Compound	System	Method	Remark	Result
CuAu-I ordered In₀.₅Ga₀.₅As	Si–vacancy complex (Si(In)–v(Ga)), ordered alloy, lowest-energy configuration for each charge state	r2SCAN	not checked against measurements	relaxation volume in charge state -1 with the Fermi level at the valence band maximum -29.2 Å³; charge-state -1 relaxation volume, Fermi level pinned to the conduction band edge -44.6 Å³; biaxial strain coefficient of the formation energy ((001) plane, tensile strain positive) in charge state -1, Fermi energy at the valence-band maximum 110 meV/%; min. dE_f/dε over orientations (uniaxial stress ∥ [100], tetragonal cell, tensile ε > 0, q = -1, EF = E_VBM) 43 meV/%; maximum strain derivative of the defect formation energy over orientations, uniaxial tension along [100] of the tetragonal cell, charge state -1, Fermi level at the VBM 66 meV/%
the reaction AlH(CH3)2* → AlH(CH3)* + CH3* on Al-terminated θ-CuAl2(001)	-	RPBE//rev-vdW-DF2	this method puts whole depositions too far uphill	ΔEr (each adsorbed species calculated separately) -0.19 eV
ALD surface step IrCl* + H* → Ir* + HCl* on the Al/Ir-terminated IrAl(110) slab	-	harmonic transition-state theory on rev-vdW-DF2	this method missed its lab check on barriers	base-10 logarithm of the per-site forward rate constant in s⁻¹ at 200 °C and unit coverages -8.3; base-10 logarithm of the per-site forward rate constant in s⁻¹ at 300 °C and unit coverages -4.5; base-10 logarithm of the per-site forward rate constant in s⁻¹ at 400 °C and unit coverages -1.8; log10(k_rev/s⁻¹) at 300 °C, per site at unit coverages 11.7
the gas-phase dissociation WO3⁻ → WO2⁻ + O	-	ωB97M-V//ωB97X-D3(BJ)	not checked against measurements	ΔE_diss(0 K) 7.42 eV